Compound, Symmetry, Case, Method, RPA total energy of the NaCl-type polymorph relative to this structure [meV per atom]
MgTe, F-43m, type: rock salt, the RPA on a second structure type (on r2SCAN's orbitals), 50